Simulation summary

* hexagonal V4ZnGeC2 in P-6m2: r2SCAN meta-GGA enthalpy of formation -0.5 eV/atom
* Y3GeC in Cmcm: HSE06 hybrid DFT (remark: doubtful: it includes the strain energy of another functional's geometry) enthalpy of formation -0.7 eV/atom
* cubic Co3Pd in Pm-3m, (111) surface, 8.3-Å-thick slab: EAM (force field) surface energy σ 1.8 J/m2
* CaRuCuSi2, (100) film, about 8 Å thick, with La for the outermost Ca: r2SCAN meta-GGA (remark: doubtful) DOS within ~0.2 eV of EF 0.478 states/eV per atom
* tetragonal Cs2TcBr4I2 in I4/mmm, neutral cesium-site vacancy, periodic cell with 36 atoms: HSEsol (remark: doubtful: the run may have ended in a false, metastable or unconverged electronic or spin state) DOS within ~0.4 eV of EF 0.433 states/eV per atom
* tetragonal NbVB in I4/mmm: DFT (PBEsol) (remark: without LO-TO splitting) highest optical phonon frequency at Γ 556 1/cm
* monoclinic Ge7S2Se2Te3 in Cm: HSEsol calculated maximum gap around the Fermi energy 0.576 eV, calculated ε(lowest unoccupied) − ε(highest occupied) 0.576 eV
* L21 Co2FeAl, silicon-for-aluminum substitution, sublattice concentration 1/8: r²SCAN+rVV10 substitution energy E_sub -0.5 eV